Simulation summary

Compound & Symmetry & Theory & Result \\
\hline
Hf3Ni2CuAl3 & P-62m & DFT (r2SCAN) & unscreened plasma energy of free electrons 3.12 eV; least unscreened plasma energy over polarisations 1.48 eV; lowest plasmon 16.55 eV; sunlight absorbed by an opaque piece 41 %; daylight through a 10 nm film 16 %; width of hyperbolic range 0.26 eV \\
RhCu5 & Cmmm & DFT (r2SCAN) & unscreened plasma energy of free electrons 4.87 eV; least unscreened plasma energy over polarisations 4.32 eV; plasmonic quality −ε1/ε2 at 633 nm 0.53; sunlight absorbed by an opaque piece 34 %; daylight through a 10 nm film 23 %; width of hyperbolic range 0.00 eV \\
SrBiSb & P21/m & r²SCAN+rVV10 & unscreened plasma energy of free electrons 1.72 eV; least unscreened plasma energy over polarisations 0.88 eV; lowest plasmon 12.87 eV; plasmonic quality −ε1/ε2 at 633 nm 0.15; sunlight absorbed by an opaque piece 45 %; daylight through a 10 nm film 27 % \\
orthorhombic Ruddlesden–Popper La4Ni3O10 & Cmce & r²SCAN+U & unscreened plasma energy of free electrons 2.05 eV; least unscreened plasma energy over polarisations 0.19 eV; lowest plasmon 11.99 eV; sunlight absorbed by an opaque piece 78 %; daylight through a 10 nm film 83 %; width of hyperbolic range 0.33 eV \\